CH3 overlayer on Ru(10-15), surface cell area 1.35 nm² | r²SCAN+rVV10//rev-vdW-DF2 | average binding energy per adsorbate at 0.7 per nm², with negative meaning bound: -2.60 eV | average binding energy per adsorbate at 3.0 per nm², with negative meaning bound: -2.57 eV | average binding energy per adsorbate at 4.4 per nm², with negative meaning bound: -2.40 eV | average binding energy per adsorbate at 5.9 per nm², with negative meaning bound: -2.29 eV | average binding energy per adsorbate at 7.4 per nm², with negative meaning bound: -2.23 eV | average binding energy per adsorbate at 8.9 per nm², with negative meaning bound: -2.13 eV
CO overlayer on Mo(110), surface cell area 1.12 nm² | r²SCAN+rVV10//rev-vdW-DF2 | average binding energy per adsorbate at 12.5 per nm², with negative meaning bound: -1.84 eV | average binding energy per adsorbate at 14.3 per nm², with negative meaning bound: -1.80 eV